Computed values

## alpha-quartz GeO2 [P3121], Ti on Ge's site, charge +1, spin 1/2, about C1 symmetry
r²SCAN on HSE06 geometries results
remark: a lower, rearranged state exists
sum of Ge atomic spin populations: -0.02 electrons
sum of O atomic spin populations: 1.06 electrons
sum of Ti atomic spin populations: -0.04 electrons

## Si, Ge_{Si}–Te_{Si} complex, charge state +1, total spin 1/2, approximate point group C3v
PBEsol on HSE06 geometries results
remark: probably depends on the cell's size; sensitive to the k-mesh
sum of Ge atomic spin populations: 0.07 electrons
sum of Si atomic spin populations: 0.91 electrons
sum of Te atomic spin populations: 0.02 electrons